MnAl₂O₄ (Imma), at 300 K | r²SCAN+U | lattice thermal conductivity within one 100 nm grain (a) 8.8 W/(m K) | lattice thermal conductivity within one 100 nm grain (b) 8.7 W/(m K) | lattice thermal conductivity within one 100 nm grain (c) 8.3 W/(m K)
CdGeN2 (Pna21) | r2SCAN meta-GGA | rms displacement along one axis at 0 K (Cd) 0.037 Å | rms displacement along one axis at 0 K (Ge) 0.033 Å | rms displacement along one axis at 0 K (N) 0.051 Å
Na2Li(NH2)3 (P42/m) | r2SCAN meta-GGA | volume 8.7 Å³/atom
Ba2Sc2O5 (Ima2) | r2SCAN meta-GGA | electronic permittivity 3.98 | ionic permittivity 14.3 | refractive index 1.99 | birefringence 0.014 | reflectance below the gap 0.110 | electronic polarisability 17.5 Å³ per formula unit
Pt7Cu (Fm-3m) | PBEsol+SOC | phonon energy below which half of the resistivity at 77 K lies 12 meV
BaSrPtO₃ (C2/m) | r2SCAN meta-GGA | strongest infrared line 596 cm-1 | strongest infrared line's intensity 1394 km/mol | total infrared intensity 4042 km/mol | highest polar longitudinal frequency 692 cm-1
alpha-Na₂MgPb | r²SCAN+SOC (remark: The undoped crystal's own electrons and holes change the coefficient by 10 μV/K or more up to 10²⁰ per cm³ at 300 K, up to 10²⁰ at 600 K and up to 10²⁰ at 900 K, and the second set's often at heavier doping and lower temperature too. Those values, of which some even have their sign reversed, hang on the overlap, and on giving electrons and holes the same relaxation time. r2SCAN can close a real gap. HSE06 gives these bands no gap) | undoped Seebeck coefficient (a, 300 K) 8 μV/K | undoped Seebeck coefficient (a, 600 K) 8 μV/K | undoped Seebeck coefficient (a, 900 K) -2 μV/K | undoped Seebeck coefficient (c, 300 K) -57 μV/K | undoped Seebeck coefficient (c, 600 K) -112 μV/K | undoped Seebeck coefficient (c, 900 K) -161 μV/K
MgMnS₂ (R3m) | r²SCAN and HSE06 | electronic permittivity 4.30 | ionic permittivity 2.57 | refractive index 2.07 | birefringence 0.025 | reflectance below the gap 0.122 | electronic polarisability 11.1 Å³ per formula unit
ordered W₀.₂₅Mo₀.₇₅SeS (P3m1) | r²SCAN+rVV10 and r²SCAN | elastic constant (C11) 214 GPa | elastic constant (C12) 52.2 GPa | elastic constant (C13) 10.9 GPa | elastic constant (C33) 48.2 GPa | elastic constant (C44) 15.5 GPa | elastic constant (C14) 0.0 GPa
WO₂F₂ (Cmcm) | r²SCAN+rVV10 | rms displacement at 298 K (W, a) 0.060 Å | rms displacement at 298 K (W, b) 0.060 Å | rms displacement at 298 K (W, c) 0.088 Å | rms displacement at 298 K (O, a) 0.087 Å | rms displacement at 298 K (O, b) 0.089 Å | rms displacement at 298 K (O, c) 0.123 Å
Tl2Fe3S4 (Ibam) | r2SCAN meta-GGA (remark: without LO-TO splitting) | highest zone-center phonon frequency 345 cm-1
KNO₂ (Cm), negative charge carriers (e⁻) | HSE06+SOC (remark: The electrons are so heavy that they may hop rather than move in bands, which the calculation assumes) | highest power factor over relaxation time (300 K) 13 ×10¹⁰ W/(m K² s) | highest power factor over relaxation time (600 K) 13 ×10¹⁰ W/(m K² s) | highest power factor over relaxation time (900 K) 11 ×10¹⁰ W/(m K² s)